First-principles data

compound & symmetry & case & theory & remark & result \\
\hline
clean W(110) & - & H2O adsorbed on a full inhibitor layer of (dimethylamino)trimethylsilane (bound by SiMe3(NMe2) → SiC5H14N* + ½ H2; 2.0 per nm²), in-plane cell area 1.48 nm² & RPBE//r²SCAN+rVV10 & r2SCAN+rVV10 missed its lab check on layers' densities and losses & E_ads of the molecule (negative = bound) 0.36 eV \\
initially bare α-quartz SiO2(0001), closed by siloxane bridges, after replacing 0.7 O per nm² by 2 Cl each & - & reaction O(surface) + Cl2(g) → 2 Cl(surface) + 1/2 O2(g), 1.44 nm² cell & RPBE//r²SCAN+rVV10 & not checked against measurements & coverage-averaged reaction energy, 0 → this coverage 1.19 eV \\
amorphous InGaZnO4 (cooled at 270 K/ps) & - & O atom (bonded to 3 In and 1 Zn; 3.32 Å from the defect) at an O vacancy holding two H (charge 0; as two H on metals; the missing O was bonded to 2 In and 2 Ga; nearest metals Ga at 1.8 Å, In at 2.1 Å, Ga at 2.4 Å, In at 2.5 Å and In at 3.6 Å) & r²SCAN & such values missed their lab check; a learned potential made the glass & ¹⁷O quadrupole coupling constant (C_Q) 1.81 MHz; EFG asymmetry parameter η 0.87 \\
reaction Al(acac)I2* → AlI2* + acac* on Al-terminated θ-CuAl2(001) & - & acac: acetylacetonate & harmonic transition-state theory on optB88-vdW//rev-vdW-DF2 & the same calculation in rev-vdW-DF2 missed its lab check on barriers; DFT didn't follow the whole path & log10 of the probability of reaction per surface impingement from the gas at 300 °C 0.0 \\
Al0.75Sc0.25N:Zr with compensating cation vacancies, layered hexagonal with the layers fixed flat, cation-site fractions 18.8% Zr and 6.25% vacant & - & relaxed lattice parameters and positions (zero stress), one Al24Sc12Zr9N48 SQS, no configurational averaging & r²SCAN & not checked against measurements & a 3.499 Å; c-axis lattice parameter 4.423 Å \\
4H-SiC & P63mc & S on C's site next to vanadium (V, which isn't a vacancy) on Si's site, 4H polytype, charge +2, Cs but nearly C3v symmetry, atom: the defect's S, with 3 Si and 1 V as neighbours & r²SCAN & - & Einstein wavenumber ν̃_E in the stiffest direction with the remaining atoms held fixed 400 cm⁻¹; second-highest vibrational wavenumber from the single-atom partial Hessian (all other atoms frozen) 398 cm⁻¹; ν̃_E (softest axis, all other atoms fixed) 375 cm⁻¹ \\
V_OH defect (one H inside an O vacancy) in a-In-Ga-Zn-O with In:Ga:Zn = 4:2:3 & - & q = +1, d(H–In) = 1.87, 2.06 Å, d(H–Zn) = 2.21 Å, nearest H···O = 2.64 Å & r²SCAN & a learned potential made the glass; this method's wavenumbers just missed their lab check & maximum harmonic vibrational wavenumber of H 1330 cm⁻¹; Bader net charge on hydrogen -0.45 e \\
the aqueous cleavage of the Ge-O bond of Ge(OH)2F-OGe(OH)3 (a cluster model of GeO2) by H2O2 (keeping its O-O bond) & - & 3 further explicit waters, etchant at 1 mol/L, associative path & ωB97M-V/C-PCM//B3LYP-D4 & this method missed its lab check; the change with temperature is unreliable & log10(k_Eyring/s⁻¹) per bond at 80 °C with 1 mol/L etchant 5.4 \\
fluorine-doped β-Ga2O3 (C2/m) at a doping level of 6.3×10²⁰ cm⁻³ (1.11% of the oxygen sites) & - & dopants: neutral and periodic, site neighbors: 3 Ga (1 tetrahedral), lattice: undoped r2SCAN, site symmetry: m, SOC: off & r²SCAN & not checked against measurements; another form is close in energy, and other methods may prefer it & Fermi level relative to the conduction band minimum 0.835 eV \\
Ir(111), with a quarter layer of O in fcc hollows (2×2) & - & Ta atom (in Cl4Ta; bonded to 4 Cl, and to O and 2 Ir of the surface) of reacted TaCl5 (split into Cl4Ta (on Ir and O) and Cl (on Ir)), coverage 0.98 per nm² & RPBE ΔSCF on r²SCAN+rVV10 geometries & its lab check passed, but had no case like this; its calibration, in a metal, may not carry over; other products may be lower; less sure for a transition metal in a compound & Ta 4f7/2 binding energy (referenced to the Fermi level, calibrated to one measured line) 24.13 eV \\
MgCl2(10-14) facet & - & ligand transfer Cl* + Hacac → acac* + HCl, which hands acac to a top Mg atom (originally bonded to 5 Cl), 1.56 nm² slab cell & RPBE//r²SCAN+rVV10 & not checked against measurements & adsorption energy before reaction (negative if bound) -0.31 eV; reaction energy at infinite separation of both reactants and products 0.35 eV; ΔE_rxn (separated reactants → adsorbed products, before desorption) 0.67 eV \\
silicon (amorphous, hydrogenated, 10 at.% H, cell formula H12Si108) & - & reaction Si-Si + NH3 → Si-NH2 + H-Si of one molecule with one Si-Si bond, at a 2.36 Å bond chosen as representative, where the Si under attack is bound to 4 Si and the departing Si to 4 Si, the latter's back bonds at 88°, 102° and 111° to the bond & r²SCAN+rVV10 & a learned potential made the glass; other bonds change too; some cells of the glass have a lower form; a higher saddle may lie on the way & change in zero-point energy from the isolated gas molecule and empty glass to the transition state -0.12 eV \\
decomposition of surface-bound Al(CH3)2ClI to surface-bound Al(CH3)ClI and CH3 on aluminum-terminated Al3Ti(110) & - & - & RPBE//rev-vdW-DF2 & this method puts whole depositions too far uphill & energy of reaction with all species adsorbed separately -0.18 eV \\
an adlayer of NH3 on Ru(0001) & - & 1.02 nm² cell & rev-vdW-DF2 & - & mean adsorption energy per adsorbate at 1.0 per nm² (negative values mean binding) -1.19 eV; mean adsorption energy per adsorbate at 2.0 per nm² (negative values mean binding) -1.11 eV; mean adsorption energy per adsorbate at 2.9 per nm² (negative values mean binding) -1.05 eV; mean adsorption energy per adsorbate at 3.9 per nm² (negative values mean binding) -1.00 eV; mean adsorption energy per adsorbate at 4.9 per nm² (negative values mean binding) -0.87 eV; mean adsorption energy per adsorbate at 5.9 per nm² (negative values mean binding) -0.79 eV \\
an extra Ca atom in amorphous SiO2 & - & charge +2, mean over cells & DD-PBE0 on r²SCAN geometries & not checked against measurements; a learned potential made the glass & activation barrier for moving 10 Å from the ground-state site 1.02 eV \\
monoclinic (P21/c) HfO2 where Al and Ge occupy 12.5% and 6.25% of the cation sites and compensating vacancies occupy 3.12% of the O sites & - & relaxed lattice parameters and positions (zero stress), one Hf26Al4Ge2O62 SQS, no configurational averaging & r²SCAN & not checked against measurements & tr(ε∞)/3 4.32 \\